{"formula": "actinium scandium aluminum oxide Ac2ScAlO6", "sg": "R-3, No. 148", "xc": "r2SCAN with spin-orbit coupling", "relative weight of the Rashba component in the r2SCAN conduction-band-edge spin texture [%]": 0.00, "valley splitting at the valence band maximum (r2SCAN) [meV]": 0.000}
{"formula": "ZnBeSnSiN4", "sg": "Pc, No. 7", "xc": "r2SCAN with spin-orbit coupling", "relative weight of the Rashba component in the r2SCAN conduction-band-edge spin texture [%]": 0.00, "valley splitting at the valence band maximum (r2SCAN) [meV]": 0.000}
{"formula": "cesium magnesium telluride Cs2MgTe2", "sg": "P42/mcm, No. 132", "xc": "r2SCAN with spin-orbit coupling", "relative weight of the Rashba component in the r2SCAN conduction-band-edge spin texture [%]": 0.00, "valley splitting at the valence band maximum (r2SCAN) [meV]": 0.000}